extra In atom at an interstitial site near the amorphous HfO2/amorphous In3GaZn2O8 interface, 1.0 Å into the amorphous HfO2 from interface 1, bonded to 4 O at charge +3, bonded to 1 In + 3 O at charge +1
functional: TASK
remark: one site in one model; includes a wider rearrangement of the stack; not converged with the cell's size; the same calculation in HSE06 missed its lab check
thermodynamic charge-state transition energy (+3/+1) measured from the valence band top of amorphous In3GaZn2O8: 0.88 eV

N on O's site with added H near the interface of amorphous Al2O3 on amorphous In3GaZn2O8, 0.1 Å into the amorphous In3GaZn2O8 from interface 1
functional: HISS
remark: one site in one model; the glass itself may hold the carrier; the passivant doesn't stay bonded at the defect; includes a wider rearrangement of the stack; its depth differs with its charge; the same calculation in HSE06 missed its lab check
thermodynamic charge-state transition energy (+5/0) measured from the valence band top of amorphous In3GaZn2O8: 2.28 eV